First-principles data

Crystal  Theory  d$_{min}$(C–Rh), adsorbate C to surface Rh [Å]  d$_{min}$(O–Rh), adsorbate O to surface Rh [Å]  Longest C-C bond length in the adsorbate [Å]  Maximum C-O bond length within the adsorbate [Å]
CH$_2$C(O)CHC(CH)O(ads) on Rh(111)  rev-vdW-DF2  2.05  2.04  1.52  1.32